HSE06@PBE predicts that a substitutional Te impurity at the Cl site in SiS2-type beryllium chloride (Te doping level: 25%) has a calculated maximum gap around the Fermi energy of 3.515 eV, a calculated E_LUMO − E_HOMO of 1.652 eV, a total spin moment per cell of 1 Bohr magnetons and a maximum site-projected spin moment of 0.377 Bohr magnetons. EAM (force field) predicts that the (0001) face of TiW2 (P-3m1) (t_film = 8.2 Å) has a γ_surf of 2.79 J/m2. DFT-PBE predicts that a substitutional C impurity at the N site in Ti4BNS2 (P-3m1) (1 out of 4) (remark: doubtful: it includes the strain energy of another functional's geometry) has a substitution energy E_sub of 1.25 eV. rev-vdW-DF2 predicts that a freestanding sheet of Ge3SSeTe (P3m1) (1 monolayer) has an average nearest-neighbor distance of 2.611 angstrom, a distance between the outermost atomic planes of 9.270 angstrom and an a-axis length of 3.829 angstrom. DFT-PBEsol gives FeCoTi2 (Fm-3m) a crystal density of 6.980 g/cm3, an average nearest-neighbor distance of 2.534 angstrom, an a-axis length of 5.851 angstrom, a mean nearest-neighbour (NN) distance of iron for a coordination number of 8 of 2.534 angstrom and a mean nearest-neighbour (NN) distance of cobalt for a coordination number of 8 of 2.534 angstrom. PBE+D3(BJ) gives the (001) face of stishovite (silica) (t_film = 4.0 Å) a conduction band minimum below the vacuum level of 5.08 eV. Experiment gives SiO2 (phase not stated) an electron affinity of 0.9 eV. RPBE gives a (100) film of TiO2 (about 9 Å thick, with S for the outermost O) a conduction band minimum below the vacuum level of 5.97 eV. rev-vdW-DF2 gives CuAu-type LiBi an electronic DOS in a window of about ±0.4 eV centered on the Fermi energy of 0.331 states/eV per atom. DFT-PBEsol gives a neutral Ta vacancy defect in TiTaAlC (P-3m1) (supercell size: 32 atoms) an average outward movement of the atoms coordinating the defect site of -0.005 angstrom and a max. displacement of host atoms of 0.062 angstrom. optB86b-vdW gives the (001) surface of SrCuO2 (Cmcm) (6.0 Å film) an electronic DOS in a window of about ±0.2 eV centered on the Fermi energy of 0.726 states/eV per atom. optB88-vdW predicts that the (100) face of zirconia (P4_2/nmc) (t_film = 8.9 Å) has an ionization potential (IP) of 5.59 eV. HSEsol predicts that a freestanding sheet of HfSSe has a calculated bandgap of 1.35 eV. DFT (r2SCAN) predicts that the (100) face of ThSbTe (P4/nmm) (t_film = 8.8 Å) has a conduction band minimum below the vacuum level of 3.86 eV. DFT-PBEsol predicts that Ga3AlAs4 (P-4m2) (under +1% of biaxial strain in the (001) plane) has an a-axis length of 4.066 angstrom and a c-axis length of 11.15 angstrom. DFT-PBE predicts that a neutral Pt vacancy defect in moncheite (platinum ditelluride) (supercell size: 27 atoms) has an electronic DOS in a window of about ±0.4 eV centered on the Fermi energy of 0.427 states/eV per atom. DFT-PBEsol predicts that the (001) face of MgCuAl2 (Cmcm) (t_film = 7.1 Å) has an average nearest-neighbor distance of 2.499 angstrom, a height difference between the highest and lowest nuclei in the film of 6.083 angstrom and a minimum interatomic distance of 2.435 angstrom. DFT-PBE gives the (11-20) face of ordered Zn0.5Hg0.5Se0.5Te0.5 (R3m) (t_film = 8.8 Å) a conduction band minimum below the vacuum level of 4.26 eV. DFT (r2SCAN) predicts that the (001) face of B1 rubidium fluoride (t_film = 8.6 Å) has a conduction band minimum below the vacuum level of 0.40 eV. PBE+D3(BJ) predicts that ordered Ga0.5Al0.5As0.5Sb0.5 (R3m) (remark: doubtful: it includes the strain energy of another functional's geometry) has a formation energy per atom of -0.21 eV atom⁻¹. DFT-PBEsol predicts that the (110) surface of inverse Heusler Mn2RuSi (F-43m) (4.0 Å film) has an electronic DOS in a window of about ±0.2 eV centered on the Fermi energy of 1.187 states/eV per atom, an electron spin polarization in an energy window around E_F of -7.99 % and a maximum site-projected spin moment of 3.213 Bohr magnetons. DFT-PBE gives the (010) face of W3Ge2Si4 (C2/m) (t_film = 9.2 Å) a vacuum work function of 4.50 eV. AM05 predicts that Cu substituting for Mg in a sheet of MgI2 (1 in 12) has a total spin moment per cell of 1 Bohr magnetons and a maximum site-projected spin moment of 0.319 Bohr magnetons. DFT (r2SCAN) predicts that a neutral S-on-Te antisite defect in a sheet of ordered Hf0.5Zr0.5S1.5Te0.5 (36-atom host supercell, chemical potentials taken from the elemental phases) has a formation enthalpy of -1.23 eV. MACE-MPA-0 (machine-learned potential) predicts that a neutral Li interstitial in Sn4Ge5Si5 (P1) (28-atom host supercell, chemical potentials taken from the elemental phases) has a formation enthalpy of -0.21 eV. DFT-PBEsol predicts that HfZrTiCN2 (Amm2) (remark: doubtful: it includes the strain energy of another functional's geometry) has a formation energy per atom of -1.61 eV atom⁻¹. PET-MAD-S 1.6 (machine-learned potential) gives NaLiTaVO6 (R3) an atomic volume of 10.6 Å³/atom. DFT (r2SCAN) predicts that the (100) face of D022-TiGa3 (I4/mmm) (t_film = 5.7 Å) (remark: doubtful: it includes the strain energy of another functional's geometry) has a γ_surf of 1.62 J/m2. DFT (LDA) predicts that CsBa (Pm-3m) has an atomic volume of 67.9 Å³/atom. PBE+U gives Rb2NaCoF6 (Fm-3m) a magnetic moment per atom of 0.40 Bohr magnetons per atom. DFT-PBEsol gives Ru4GeB (P4mm) an atomic volume of 12.9 Å³/atom. rVV10 predicts that SnSiO4 (Cmmm) has a Hill shear modulus of 118.0 GPa and a Hill-averaged Young's modulus of 300.5 GPa. DFT (LDA) gives the (11-20) face of Pb3Sn2SSe4 (R3m) (t_film = 8.5 Å) a conduction band minimum below the vacuum level of 3.82 eV.